First-principles data

BaN8OSi6 (Cm, no. 8), Ga on the Si site (next to 3 N and 1 O), 1 in 12 by r2SCAN => substitution energy E_sub 4.22 eV